Computed values

compound, space group, method, average distance between Rh and its 5 nearest neighbours [angstrom]
Ga8Rh5IrLa4Mg2, No. 42, DFT-r2SCAN, 2.602